Computed values

Q: What does optB88-vdW//rev-vdW-DF2 give for the cleavage of surface-bound acetylacetonate into adsorbed CH3C(O)CHC(CH2)O and one hydrogen adatom on the (10-11) face of Ru (acac: acetylacetonate) (remark: the same calculation in rev-vdW-DF2 missed its lab check)?
A: The reaction barrier measured from the adsorbed reactant is 0.17 eV.

Q: What does r2SCAN+rVV10//rev-vdW-DF2 give for the formation of Mo((CH3)3CN)* and (CH3)3CN* from Mo((CH3)3CN)2* on the Mo(321) slab (remark: the same calculation in rev-vdW-DF2 missed its lab check)?
A: The reaction barrier measured from the adsorbed reactant is 0.67 eV.